Calculated properties

## HF-modified Ge(100) (3.1 HF nm⁻² added to the bare p(2×2) buckled-dimer surface), recoil ejection of GeF from the surface, GeF group with 3 Ge–Ge bonds to the solid and its Ge at 1.66 Å below the outermost atom, launched as a whole with 6.811 eV along the outward normal, 1.28 nm² surface cell, T = 0 K, single trajectory
r²SCAN molecular dynamics results
maximum atomic displacement in the slab as the GeF clears the surface: 1.31 angstrom